Simulation summary

compound, space group, case, method, calculated energy band gap [eV]
Li2Nb6O30Ti7, P3, "-4.5% [1-100] uniaxial strain, lateral dimensions fixed", DD-PBE0, 4.14
VNi2Si3, Ibam, -, DFT (LDA), 0.00
YNi7Al4, Pm, -, r²SCAN+rVV10, 0.00
CLiMn3, Pm-3m, -, DFT (PBEsol), 0.00
Cd6Zn, R-3, -, hybrid DFT (HSE06), 0.00
C12H14N4O2, P2_1/c, external pressure of 6 GPa, r²SCANh, 3.88
bromoform (CHBr3), P6_3, external pressure of 4 GPa, mBEEF, 4.18
Ir2LaZn2, I4/mmm, -, optB86b-vdW, 0.00
O3SnZr, Amm2, +1% isotropic strain within the (010) plane, hybrid DFT (HSE06), 2.94
CdAl2SnO6, P-3m1, -, r²SCAN+rVV10, 0.00
Al5Cu3Ru, I-4m2, -2.4% [100] uniaxial strain, DFT (PBEsol), 0.00
Al4Ca2LiZn3, P-4m2, -, mBEEF, 0.00